Calculated properties

Within transition-state theory on optB88-vdW//r2SCAN+rVV10, the reaction O-H* + HfCpCl3 → O-Hf(C5H5)Cl2* + HCl (HfCpCl3 = trichloro(cyclopentadienyl)hafnium) at a full inhibitor layer of acetylacetone (enol) (bound by Hacac + OH* → C5H7O2* + H2O; 3.3 per nm²) on a-HfO2 (6.7 OH/nm²) (cell footprint 1.19 nm², gas pressure set to 10 Pa) (remark: not checked against measurements; a surface atom is drawn up, over an unknown barrier; an unconfirmed saddle; one patch of a glass that a learned potential made; with estimated vibrations) is found to have a log10 of the net rate per site in s⁻¹, ignoring competing reactions (150 °C) of -16.4, a log10 of the net rate per site in s⁻¹, ignoring competing reactions (250 °C) of -13.8 and a log10 of the net rate per site in s⁻¹, ignoring competing reactions (350 °C) of -12.1.
Within transition-state theory on r2SCAN+rVV10, the reaction HfCp2Cl2 → Hf(C5H5)2Cl* + Cl* (HfCp2Cl2 = dichlorobis(cyclopentadienyl)hafnium) on bare TaN(100) (cubic, distorted) (cell footprint 1.54 nm², gas pressure set to 10 Pa) (remark: this method missed its lab check on sticking probabilities; a structure isn't fully relaxed; its electronic state is in doubt; the ideal slab's distortion is peculiar to this cell; the product can fall back, so it assumes a further step that takes 1 s) is found to have a log10 of the net rate per site in s⁻¹, ignoring competing reactions (150 °C) of 3.0, a log10 of the net rate per site in s⁻¹, ignoring competing reactions (250 °C) of 2.4, a log10 of the net rate per site in s⁻¹, ignoring competing reactions (350 °C) of 2.1 and a log10 of the net rate per site in s⁻¹, ignoring competing reactions (450 °C) of 1.8.
The reaction [C6H6N]H* + Ru(EtCp)2 → [C6H6N]Ru(EtCp)* + EtCpH (Ru(EtCp)2 = bis(ethylcyclopentadienyl)ruthenium) at a full inhibitor layer of aniline (bound by aniline → aniline*; 0.9 per nm²) on amorphous Al2O3 bearing 7.2 fluorine atoms per square nanometer (cell footprint 1.11 nm², gas pressure set to 10 Pa) was studied in transition-state theory on ωB97M-V//r2SCAN+rVV10 (remark: not checked against measurements; an unconfirmed saddle; one patch of a glass that a learned potential made; the separated products may be too high; the slab has a lower form; with estimated vibrations), where its log10 of the net rate per site in s⁻¹, ignoring competing reactions (150 °C) equals -17.7, its log10 of the net rate per site in s⁻¹, ignoring competing reactions (250 °C) equals -14.4 and its log10 of the net rate per site in s⁻¹, ignoring competing reactions (350 °C) equals -12.2.
Within transition-state theory on r2SCAN+rVV10, diethylzinc adsorbed on a full inhibitor layer of aniline (bound by aniline → C6H6N* + ½ H2; 4.5 per nm²), less one molecule per cell, on bare TiN(100) (1.78 nm² cell, gas at 10 Pa) (remark: not checked against measurements; its electronic state is in doubt; with estimated vibrations) is found to have a log10 of the equilibrium fractional coverage by the intact molecule, ignoring reactions (250 °C) of -4.0.